Simulation summary

revTPSS gives InGaMgO₄ (R3m, #160) (-0.8% biaxial strain in the (0001) plane) an average volume per atom of 11.8 Å3/atom.
r2SCAN predicts that Fe₆CoPt₂Ni (P4mm, #99) (at 7.5 GPa) has an average volume per atom of 12.1 Å3/atom.
PET-OMat-S (machine-learned potential) predicts that ZrNi₄Sb (F4̄3m, #216) has an average volume per atom of 13.9 Å3/atom.
PET-OMat-S (machine-learned potential) gives PbCdSn₂SeS₃ (Cm, #8) an average volume per atom of 25.8 Å3/atom.
r2SCAN gives Mn₂FePtNi₈ (Cm, #8) (-0.8% biaxial strain in the (100) plane) an average volume per atom of 11.4 Å3/atom.
SOGGA predicts that RuIr6Ni (P4/mmm) has an average volume per atom of 13.5 Å3/atom.
Stillinger-Weber (force field) predicts that Hg₂Zn₂STe₃ (R3m, #160) has an average volume per atom of 28.2 Å3/atom.
r2SCAN gives Pd3Ag2Bi (Cmmm) an average volume per atom of 17.4 Å3/atom.
SevenNet-0 (machine-learned potential) gives Pd₃Si₄ (C2/m, #12) (+3% biaxial strain in the (100) plane) an average volume per atom of 16.4 Å3/atom.
PBEsol+D3 predicts that Mg2HgCdTe4 (P3m1) has an average volume per atom of 33.5 Å3/atom.
CHGNet 0.3.0+D3(BJ) (machine-learned potential) gives C₁₆H₁₄IN₃S₂ (P1, #1) (at 6 GPa) an average volume per atom of 8.1 Å3/atom.
LDA predicts that Sr3Zn4Si2 (C2/m) (+0.75% biaxial strain in the (001) plane) has an average volume per atom of 22.7 Å3/atom.
PET-OMAD-S (machine-learned potential) predicts that Sc6NiPt3Cu6 (P-6) (at 3 GPa) has an average volume per atom of 15.9 Å3/atom.
PET-OMat-S (machine-learned potential) predicts that Rb3TaSeTe3 (Cmc21) (Cm order with 40% unlike pairs) has an average volume per atom of 43.7 Å3/atom.
PET-OMat-S (machine-learned potential) gives Hf₃B₂N (P3̄m1, #164) (+1.2% uniaxial strain along [0001]) an average volume per atom of 13.3 Å3/atom.
PET-OMat-S (machine-learned potential) predicts that VTi₂NbO₈ (Cmm2, #35) has an average volume per atom of 11.2 Å3/atom.